Compound, Space group, Theory, Remark, "E_mix (ref. Al4Ni3Ag and Rh4Ni3Ag, both P-4m2) [meV/atom]"
AgNi3Rh2Al2, P-4m2, PBEsol, doubtful: the cell and its end members may not have kept one structure, -214.3